Simulation summary

bixbyite In$_2$O$_3$ in Ia$\bar{3}$, V$_{O}$–Sn$_{In}$, In sublattice position coordinated by 6 O atoms, mean separation 2.19 Å, total spin magnetization 1 μB (charge state +2), 0 μB (charge state +1) | DD-r2SCAN + one-dimensional multiphonon theory with HSE06 coupling (remark: one charge is never the lowest (negative U); the pair isn't bound at some charges; from an extrapolated curve; near or past the s-wave limit, so it only shows fast capture; such values missed their lab check badly, and real capture can be far faster) | direct non-radiative multiphonon capture cross-section for electrons at 300 K, defect initially in charge state +2: 5e-12 cm²
beta-Si$_3$N$_4$, Ge$_{Si}$–C$_{Si}$, total magnetic moment 1 μB for q = +1 and 0 μB for q = 0, metastable configuration at q = 0 | HISS + one-dimensional multiphonon theory with HSE06 coupling (remark: one vibration describes it poorly; from an extrapolated curve; such values missed their lab check badly, and real capture can be far faster) | direct MPE hole capture cross section at 300 K (initial charge 0): 2.1e-16 cm²
tetragonal SrTiO3 in I4/mcm, Al on Ti's site, net spin 2 μB at charge +1 and 1 μB at charge 0 | DD-r2SCAN + one-dimensional multiphonon theory with HSE06 coupling (remark: one charge is never the lowest (negative U); the carrier changes its orbital on the way; depends on the cell's size; may include a distortion of the host itself; from an extrapolated curve; other routes probably dominate; such values missed their lab check badly, and real capture can be far faster) | direct non-radiative multiphonon capture cross-section for electrons at 300 K, defect initially in charge state +1: 2.4e-23 cm²
Si, F$_{i}$–Ge$_{Si}$, total magnetic moment 1 μB for q = 0 and 0 μB for q = -1, metastable configuration at q = -1 | HISS + one-dimensional multiphonon theory with HSE06 coupling (remark: one charge is never the lowest (negative U); it has rearranged away from the named sites; the pair isn't bound at some charges; one charge would lose its carrier to a band; such values missed their lab check badly, and real capture can be far faster) | direct non-radiative multiphonon capture cross-section for electrons at 300 K, defect initially in charge state 0: 1.8e-16 cm²
beta-Ga$_2$O$_3$ in C2/m, S$_{O}$, O sublattice position coordinated by 3 Ga atoms, mean separation 1.91 Å, total spin magnetization 1 μB (charge state +1), 0 μB (charge state 0) | r2SCAN + one-dimensional multiphonon theory with HSE06 coupling (remark: one charge is never the lowest (negative U); other routes probably dominate; such values missed their lab check badly, and real capture can be far faster) | direct non-radiative multiphonon capture cross-section for electrons at 300 K, defect initially in charge state +1: 2.1e-23 cm²
GaN, P$_{N}$–Al$_{Ga}$, spin state with total moment 1 μB for defect charge +1 and 0 μB for defect charge 0 | DD-r2SCAN + one-dimensional multiphonon theory with HSE06 coupling (remark: the pair isn't bound at some charges; from an extrapolated curve; near or past the s-wave limit, so it only shows fast capture; such values missed their lab check badly, and real capture can be far faster) | direct MPE hole capture cross section at 300 K (initial charge 0): 9.2e-14 cm²
α-Al$_2$O$_3$ in R$\bar{3}$c, H$_{i}$–Zn$_{Al}$, spin state with total moment 1 μB for defect charge +1 and 0 μB for defect charge 0 | DD-r2SCAN + one-dimensional multiphonon theory with HSE06 coupling (remark: the carrier changes its orbital on the way; from an extrapolated curve; such values missed their lab check badly, and real capture can be far faster) | direct MPE hole capture cross section at 300 K (initial charge 0): 3e-15 cm²
monoclinic ZrO2 in P21/c, Cu on Zr's site, net spin 3 μB at charge +2 and 2 μB at charge +1 | HSE06 + one-dimensional multiphonon theory (remark: the same atoms are lower as another defect; the spin is unsure; the host also self-traps holes; from an extrapolated curve; such values missed their lab check badly, and real capture can be far faster) | direct MPE hole capture cross section at 300 K (initial charge +1): 3.6e-18 cm² | direct MPE hole capture cross section at 150 K (initial charge +1): 8.7e-20 cm² | direct MPE hole capture cross section at 450 K (initial charge +1): 2.3e-17 cm² | hole capture coefficient C$_p$ at 300 K by direct multiphonon capture, initial charge state +1: 2.3e-11 cm³/s | E$_a$ of the hole-capture cross-section σ$_p$(T) around 300 K (initial charge state q = +1): 0.13 eV